Calculated properties

Zn3TeSe2 (space group Cc)
functional: r2SCAN and r2SCAN+rVV10
ε(0): 9.8